Compound  Symmetry  Case  Functional  Remark  Result
product complex of the gas-phase protolysis Rh(CH2CHCH2)3 + CH3CH(CH3)OH → Rh(CH3CH(CH3)O)(CH2CHCH2)2 + CH3CHCH2  -  singlet  PBE0-D3(BJ)//ωB97X-D3(BJ)  not checked against measurements  enthalpy at 298 K relative to the separated reactants 18.6 kJ/mol
gas-phase dissociative ionization e⁻ + AsCl2(OtBu) → AsCl(OtBu) + Cl⁺ + 2 e⁻  -  -  B2GP-PLYP-D3(BJ)//ωB97X-D3(BJ)  not checked against measurements  thermochemical threshold energy at 0 K 16.16 eV
zirconium-doped wurtzite GaN (12.5% of the cation sites) with 4.17% compensating cation vacancies  -  stress-free, one quasi-random Ga40Zr6N48 cell, single domain  HSE06  not checked against measurements  piezoelectric constant e33 1.43 C/m²; piezoelectric constant e31 -0.36 C/m²; piezoelectric constant e15 -0.24 C/m²; piezoelectric constant e31,f of a clamped film -0.86 C/m²
β-trisilicon tetranitride  -  substitutional Zn on the Si site, charge 0, spin 1, about Cs symmetry  DD-PBE0 on HSE06 geometries  -  net spin on all the N atoms 1.97 electrons; net spin on all the Si atoms 0.00 electrons; net spin on all the Zn atoms 0.02 electrons
β-Ga₂O₃ (2̄03) twin boundary  -  -  HSE06  not checked against measurements; may depend on the cell's size  work of separation 1.38 J/m²
rutile-type TiO₂(110) slab with 3.5 HCl per nm² adsorbed on its originally bare surface  -  1.15 nm² cell  r2SCAN+rVV10  a rebuilt layer, which a real surface needn't reach; from a provisional projection; sensitive to the slab's thickness  mean ICOHP of the intact back bonds to O before the modification (surface Ti bonded to 1 Cl of the added atoms) -4.26 eV; mean ICOHP of the intact back bonds to O after the modification (surface Ti bonded to 1 Cl of the added atoms) -4.28 eV
BNB/Ru(0001)  -  -  RPBE//rev-vdW-DF2  the same calculation in rev-vdW-DF2 missed its lab check  formation energy (against BH3(g), NH3(g) and H2(g)) -2.07 eV
α-quartz silicon(IV) oxide  P3₂21  substitutional As on the Si site adjacent to substitutional Mg on the Si site, charge 0, spin 1/2, about C1 symmetry, nucleus: Si with 4 O at 1.61 Å, 1.61 Å from the atom with the most spin  r2SCAN on HSE06 geometries  HSE06, which gave the structure, may spread the hole too far; the isotropic part lacks core polarization  isotropic ²⁹Si hyperfine coupling a 23.6 MHz; axial ²⁹Si hyperfine coupling b (A∥ = a + 2b) 0.66 MHz